Simulation summary

We ran PBEsol on HSE06 geometries on In on Si's site next to S on Si's site in diamond cubic Si (Fd-3m) (charge 0, spin 1/2, about C3v symmetry, nucleus: Si with 4 Si at 2.35 to 2.36 Å, 5.86 Å from the atom with the most spin, mean of 3 alike) (remark: probably depends on the cell's size; the isotropic part lacks core polarization) and found that its ²⁹Si a_iso is -18.8 MHz and its silicon-29 dipolar hyperfine coupling constant (A∥ − A_iso)/2 is -0.28 MHz.
When a substitutional phosphorus impurity at the silicon site complexed with a substitutional phosphorus impurity at the carbon site in 4H-silicon carbide (4H polytype, charge +1, spin 1/2, on the hexagonal site of C and the quasi-cubic site of Si, about Cs symmetry, nucleus: Si with 4 C at 1.88 to 1.89 Å, 2.77 Å from the atom with the most spin, mean of 2 alike) is calculated with PBEsol on HSE06 geometries (remark: this charge is never the stable one; the isotropic part lacks core polarization), the ²⁹Si a_iso is -14.6 MHz and the silicon-29 dipolar hyperfine coupling constant (A∥ − A_iso)/2 is -1.21 MHz.